Calculated properties

Crystal  Case  Method  Remark  Result
GaN (wurtzite), Sr content 4.17% and Sn content 4.17% of cation sites  stress-free, one quasi-random Ga44Sr2Sn2N48 cell, lowest unconstrained path found for polarization reversal in 48 formula units  r2SCAN+rVV10  -  volume per cation site (at the transition state) 24.04 Å³; c/a ratio (at the transition state) 1.638; computed band gap (at the transition state) 1.48 eV
wurtzite AlN with Mg on 16.7% of the cation sites and Hf on 16.7% of the cation sites  (0001) film at +1% biaxial strain, one quasi-random Al32Mg8Hf8N48 cell, lowest unconstrained path found for polarization reversal in 48 formula units  r2SCAN+rVV10  -  volume per cation site (at the transition state) 23.04 Å³; c/a ratio (at the transition state) 1.525; computed band gap (at the transition state) 2.50 eV
GaN (wurtzite), Sr content 16.7% and Sn content 16.7% of cation sites  stress-free, one quasi-random Ga32Sr8Sn8N48 cell  r2SCAN+rVV10  -  volume per cation site 26.50 Å³; c/a ratio 1.613; mean internal parameter u 0.3804
Pca2_1 Hf<sub>0.5</sub>Zr<sub>0.5</sub>O<sub>2</sub>:(Al,Gd) with 6.25% Al and 6.25% Gd on the cation sublattice and 3.12% charge-compensating V_O on the O sublattice  stress-free, one quasi-random Hf14Zr14Al2Gd2O62 cell, lowest unconstrained path found for polarization reversal in 32 formula units  r2SCAN+rVV10  4f levels left out  volume per cation site (at the transition state) 33.27 Å³; computed band gap (at the transition state) 4.37 eV